Calculated properties

Formula; Space group; Case; Functional; Remark; Result
Ti3SnO8; Immm; electrons; r2SCAN + SOC; -; "thermopower at 900 K for a doping level of 1e+18 cm⁻³ -754 uV/K; thermopower at 900 K for a doping level of 1e+19 cm⁻³ -556 uV/K; thermopower at 900 K for a doping level of 1e+20 cm⁻³ -360 uV/K; thermopower at 900 K for a doping level of 1e+21 cm⁻³ -182 uV/K"
ZnInAlSe4; No. 82; holes; r2SCAN + SOC; -; "thermopower at 900 K for a doping level of 1e+18 cm⁻³ 736 uV/K; thermopower at 900 K for a doping level of 1e+19 cm⁻³ 539 uV/K; thermopower at 900 K for a doping level of 1e+20 cm⁻³ 345 uV/K; thermopower at 900 K for a doping level of 1e+21 cm⁻³ 174 uV/K"
Sc2TeO6; P321; holes; r2SCAN + SOC; The holes are so heavy that they may hop rather than move in bands, which the calculation assumes; "thermopower at 900 K for a doping level of 1e+18 cm⁻³ 875 uV/K; thermopower at 900 K for a doping level of 1e+19 cm⁻³ 677 uV/K; thermopower at 900 K for a doping level of 1e+20 cm⁻³ 479 uV/K; thermopower at 900 K for a doping level of 1e+21 cm⁻³ 282 uV/K"
BaSc2Si3O10; No. 11; holes; r2SCAN + SOC; The holes are so heavy that they may hop rather than move in bands, which the calculation assumes; "thermopower at 900 K for a doping level of 1e+18 cm⁻³ 818 uV/K; thermopower at 900 K for a doping level of 1e+19 cm⁻³ 620 uV/K; thermopower at 900 K for a doping level of 1e+20 cm⁻³ 422 uV/K; thermopower at 900 K for a doping level of 1e+21 cm⁻³ 225 uV/K"
Cu2CdSiSe2S2; No. 5; holes; HSE06 + SOC; -; "thermopower at 900 K for a doping level of 1e+18 cm⁻³ 746 uV/K; thermopower at 900 K for a doping level of 1e+19 cm⁻³ 549 uV/K; thermopower at 900 K for a doping level of 1e+20 cm⁻³ 356 uV/K; thermopower at 900 K for a doping level of 1e+21 cm⁻³ 187 uV/K"
Na(CH4ON2)Cl·H2O; No. 5; electrons; r2SCAN + SOC; -; "thermopower at 900 K for a doping level of 1e+18 cm⁻³ -566 uV/K; thermopower at 900 K for a doping level of 1e+19 cm⁻³ -369 uV/K; thermopower at 900 K for a doping level of 1e+20 cm⁻³ -182 uV/K"
β-BaZn2As2; -; holes; r2SCAN + SOC; The undoped crystal's own electrons and holes change the coefficient by 10 μV/K or more up to 10¹⁹ per cm³ at 300 K, up to 10²⁰ at 600 K and up to 10²⁰ at 900 K, and the second set's often at heavier doping and lower temperature too. Those values, of which some even have their sign reversed, hang on the overlap, and on giving electrons and holes the same relaxation time. r2SCAN can close a real gap. HSE06 gives these bands a gap of 0.27 eV; "thermopower at 900 K for a doping level of 1e+18 cm⁻³ -34 uV/K; thermopower at 900 K for a doping level of 1e+19 cm⁻³ -13 uV/K; thermopower at 900 K for a doping level of 1e+20 cm⁻³ 124 uV/K; thermopower at 900 K for a doping level of 1e+21 cm⁻³ 132 uV/K"
Cs3AuGe4; No. 59; holes; HSE06 + SOC; -; "thermopower at 900 K for a doping level of 1e+18 cm⁻³ 720 uV/K; thermopower at 900 K for a doping level of 1e+19 cm⁻³ 538 uV/K; thermopower at 900 K for a doping level of 1e+20 cm⁻³ 341 uV/K; thermopower at 900 K for a doping level of 1e+21 cm⁻³ 154 uV/K"
LiDyO2; No. 62; electrons; r2SCAN + SOC; -; "thermopower at 900 K for a doping level of 1e+18 cm⁻³ -716 uV/K; thermopower at 900 K for a doping level of 1e+19 cm⁻³ -518 uV/K; thermopower at 900 K for a doping level of 1e+20 cm⁻³ -323 uV/K; thermopower at 900 K for a doping level of 1e+21 cm⁻³ -148 uV/K"
SrNbVO6; No. 143; holes; HSE06 + SOC; -; "thermopower at 900 K for a doping level of 1e+18 cm⁻³ 896 uV/K; thermopower at 900 K for a doping level of 1e+19 cm⁻³ 698 uV/K; thermopower at 900 K for a doping level of 1e+20 cm⁻³ 500 uV/K; thermopower at 900 K for a doping level of 1e+21 cm⁻³ 301 uV/K"
moganite (SiO2); C2/c; holes; r2SCAN + SOC; The holes are so heavy that they may hop rather than move in bands, which the calculation assumes; "thermopower at 900 K for a doping level of 1e+18 cm⁻³ 883 uV/K; thermopower at 900 K for a doping level of 1e+19 cm⁻³ 685 uV/K; thermopower at 900 K for a doping level of 1e+20 cm⁻³ 486 uV/K; thermopower at 900 K for a doping level of 1e+21 cm⁻³ 288 uV/K"
K2P3; Fmmm; holes; HSE06 + SOC; -; "thermopower at 900 K for a doping level of 1e+18 cm⁻³ 620 uV/K; thermopower at 900 K for a doping level of 1e+19 cm⁻³ 425 uV/K; thermopower at 900 K for a doping level of 1e+20 cm⁻³ 234 uV/K; thermopower at 900 K for a doping level of 1e+21 cm⁻³ 76 uV/K"
CaTiO3; No. 74; holes; r2SCAN + SOC; -; "thermopower at 900 K for a doping level of 1e+18 cm⁻³ 819 uV/K; thermopower at 900 K for a doping level of 1e+19 cm⁻³ 621 uV/K; thermopower at 900 K for a doping level of 1e+20 cm⁻³ 424 uV/K; thermopower at 900 K for a doping level of 1e+21 cm⁻³ 238 uV/K"
CaHPO4; P1; holes; HSE06 + SOC; The holes are so heavy that they may hop rather than move in bands, which the calculation assumes; "thermopower at 900 K for a doping level of 1e+18 cm⁻³ 815 uV/K; thermopower at 900 K for a doping level of 1e+19 cm⁻³ 617 uV/K; thermopower at 900 K for a doping level of 1e+20 cm⁻³ 418 uV/K; thermopower at 900 K for a doping level of 1e+21 cm⁻³ 220 uV/K"
Cd2GeSiAs4; I-4; electrons; HSE06 + SOC; -; "thermopower at 900 K for a doping level of 1e+18 cm⁻³ -338 uV/K; thermopower at 900 K for a doping level of 1e+19 cm⁻³ -181 uV/K; thermopower at 900 K for a doping level of 1e+20 cm⁻³ -128 uV/K"
Y2ZnS4; No. 62; holes; HSE06 + SOC; -; "thermopower at 900 K for a doping level of 1e+18 cm⁻³ 679 uV/K; thermopower at 900 K for a doping level of 1e+19 cm⁻³ 481 uV/K; thermopower at 900 K for a doping level of 1e+20 cm⁻³ 288 uV/K; thermopower at 900 K for a doping level of 1e+21 cm⁻³ 117 uV/K"
Cs2Al2Si3O10; No. 43; electrons; r2SCAN + SOC; -; "thermopower at 900 K for a doping level of 1e+18 cm⁻³ -536 uV/K; thermopower at 900 K for a doping level of 1e+19 cm⁻³ -339 uV/K; thermopower at 900 K for a doping level of 1e+20 cm⁻³ -157 uV/K"
InGeTe3; No. 162; holes; r2SCAN + SOC; The undoped crystal's own electrons and holes change the coefficient by 10 μV/K or more up to 10¹⁸ per cm³ at 600 K and up to 10¹⁹ at 900 K, and the second set's often at heavier doping and lower temperature too. Those values, of which some even have their sign reversed, hang on the gap, and on giving electrons and holes the same relaxation time. r2SCAN usually makes a gap too narrow. HSE06 gives these bands a gap of 0.78 eV; "thermopower at 900 K for a doping level of 1e+18 cm⁻³ -42 uV/K; thermopower at 900 K for a doping level of 1e+19 cm⁻³ 316 uV/K; thermopower at 900 K for a doping level of 1e+20 cm⁻³ 283 uV/K; thermopower at 900 K for a doping level of 1e+21 cm⁻³ 139 uV/K"
Sn2P2Se6; No. 14; holes; HSE06 + SOC; -; "thermopower at 900 K for a doping level of 1e+18 cm⁻³ 711 uV/K; thermopower at 900 K for a doping level of 1e+19 cm⁻³ 513 uV/K; thermopower at 900 K for a doping level of 1e+20 cm⁻³ 317 uV/K; thermopower at 900 K for a doping level of 1e+21 cm⁻³ 134 uV/K"
Ba3(PSe4)(PO4); No. 2; holes; r2SCAN + SOC; -; "thermopower at 900 K for a doping level of 1e+18 cm⁻³ 628 uV/K; thermopower at 900 K for a doping level of 1e+19 cm⁻³ 430 uV/K; thermopower at 900 K for a doping level of 1e+20 cm⁻³ 235 uV/K; thermopower at 900 K for a doping level of 1e+21 cm⁻³ 75 uV/K"
BaLaCuSeS2; No. 63; electrons; HSE06 + SOC; -; "thermopower at 900 K for a doping level of 1e+18 cm⁻³ -578 uV/K; thermopower at 900 K for a doping level of 1e+19 cm⁻³ -381 uV/K; thermopower at 900 K for a doping level of 1e+20 cm⁻³ -192 uV/K"
double perovskite NaBa2IO6; -; holes; HSE06 + SOC; -; "thermopower at 900 K for a doping level of 1e+18 cm⁻³ 862 uV/K; thermopower at 900 K for a doping level of 1e+19 cm⁻³ 663 uV/K; thermopower at 900 K for a doping level of 1e+20 cm⁻³ 465 uV/K; thermopower at 900 K for a doping level of 1e+21 cm⁻³ 266 uV/K"
ZrSe2; No. 166; holes; HSE06 + SOC; -; "thermopower at 900 K for a doping level of 1e+18 cm⁻³ 150 uV/K; thermopower at 900 K for a doping level of 1e+19 cm⁻³ 394 uV/K; thermopower at 900 K for a doping level of 1e+20 cm⁻³ 231 uV/K; thermopower at 900 K for a doping level of 1e+21 cm⁻³ 89 uV/K"
La2GeI2; No. 164; electrons; r2SCAN + SOC; The undoped crystal's own electrons and holes change the coefficient by 10 μV/K or more up to 10¹⁹ per cm³ at 600 K and up to 10²⁰ at 900 K, and the second set's often at heavier doping and lower temperature too. Those values hang on the gap, and on giving electrons and holes the same relaxation time. r2SCAN usually makes a gap too narrow. HSE06 gives these bands a gap of 0.55 eV; "thermopower at 900 K for a doping level of 1e+18 cm⁻³ -219 uV/K; thermopower at 900 K for a doping level of 1e+19 cm⁻³ -261 uV/K; thermopower at 900 K for a doping level of 1e+20 cm⁻³ -264 uV/K; thermopower at 900 K for a doping level of 1e+21 cm⁻³ -99 uV/K"